Computed values

O16Sc7Sr4Y [Pm, No. 6], at 8 GPa
functional: DFT (PBEsol)
remark: without LO-TO splitting
ω_max(Γ): 677 cm^-1

CsInSe [Cmcm, No. 63]
functional: HSE06 hybrid DFT
remark: without LO-TO splitting
ω_max(Γ): 176 cm^-1